Calculations on an added hydrogen atom in amorphous Ru$_{72}$B$_{28}$ (single model, ground-state site, Ru neighbours (1.88, 1.91, 1.91, 1.97, 2.29 Å), ZPE not included) with PBEsol on rescaled r2SCAN geometries (remark: the same calculation in r2SCAN missed its lab check on diffusion barriers; a learned potential made the glass) yield a solution energy at the most stable site (per atom, from H2 gas) of -0.06 eV.